DFT results

| formula | case | theory | remark | result |
|---|---|---|---|---|
| I/IrSi(011), Si-terminated, axes b < a < c | 1.57 nm² cell | rev-vdW-DF2 | not checked against measurements; lies above a mixture of thinner and denser layers in rev-vdW-DF2 | mean formation energy per adsorbate (8.3 per nm², against I2(g)) -1.18 eV; mean formation energy per adsorbate (8.9 per nm², against I2(g)) -1.10 eV |
| CHC/Mo(321) | 1.11 nm² cell | rev-vdW-DF2 | the surface itself rearranges; a forced packing, past saturation | mean formation energy per adsorbate (12.6 per nm², against CH4(g) and H2(g)) 2.81 eV |